Simulation summary

| Compound | Case | Functional | Remark | Interaction energy (1.5 Å apart) [eV] | Interaction energy (1.6 Å apart) [eV] | Interaction energy (1.8 Å apart) [eV] | Interaction energy (2 Å apart) [eV] | Interaction energy (2.2 Å apart) [eV] | Interaction energy (2.4 Å apart) [eV] |
|---|---|---|---|---|---|---|---|---|---|
| an isolated pair of neutral Cd and Sb atoms | lowest electronic state found, relative to the separate atoms | scalar-relativistic CCSD(T) | not checked against measurements | 32.60 | 21.53 | 9.425 | 4.046 | 1.701 | 0.782 |